Calculated properties

DFT (r2SCAN) gives TiTa₂Mn₃ (space group #123) a formation energy of -0.13 eV/atom.
PET-OMat-S+D3(BJ) (machine-learned potential) gives ordered Hf₀.₂Zr₀.₈S₀.₆Se₁.₄ (space group #156) a formation energy of -1.44 eV/atom.
DFT (LDA) gives Sr₃Ca₃As₄P₂ (space group #189) a formation energy of -1.13 eV/atom.
DFT (LDA) gives Pt₂CoAl₃ (space group #123) a formation energy of -0.86 eV/atom.
SevenNet-0 (machine-learned potential) predicts that WIr₇ (space group #225) has a formation energy of -0.09 eV/atom.
rVV10 gives Lu5N4 (space group R-3m) a formation energy of -1.64 eV/atom.
DFT (PBEsol) predicts that ZrTi₂Pd₃Zn₆ (space group #44) has a formation energy of -0.44 eV/atom.
hybrid DFT (HSE06) predicts that Zr₆C₂O (space group #162) has a formation energy of -1.10 eV/atom.